Computed values

cubic RbBH4 (F-43m), (001) surface, 13.9 Å film
functional: PBE+D3
remark: doubtful: it includes the strain energy of another functional's geometry
surface formation energy: 0.17 J/m^2

FeCoB2(100) (Pmn21), 7.5 Å thin film
functional: PBE
surface formation energy: 2.98 J/m^2

ordered Ba0.5Sr0.5O(110) (P4/mmm), 8.2 Å thin film
functional: rigid-ion Morse (force field)
surface formation energy: 0.54 J/m^2

CoPdNi(11-20) (P3m1), 5.2 Å thin film
functional: PET-OMat-S (machine-learned potential)
surface formation energy: 1.87 J/m^2

TiAl2 (Cmmm), (010) surface, 12.1 Å film
functional: WC
remark: doubtful: it includes the strain energy of another functional's geometry
surface formation energy: 1.72 J/m^2

ordered Ta0.5Nb0.5N(11-20) (P-6m2), 7.4 Å thin film
functional: PET-OMAD-S (machine-learned potential)
surface formation energy: 2.57 J/m^2

CaF2-type cobalt disilicide(110), 9.4 Å thin film
functional: SevenNet-l3i5 (machine-learned potential)
surface formation energy: 1.59 J/m^2

NiZrP2(100) (P4/nmm), 7.2 Å thin film
functional: SevenNet-l3i5 (machine-learned potential)
surface formation energy: 1.24 J/m^2